| formula | symmetry | functional | largest local magnetic moment (spin contribution) [μB] |
|---|---|---|---|
| monoclinic MgCrP2O7 | No. 5 | optB86b-vdW+U | 3.766 |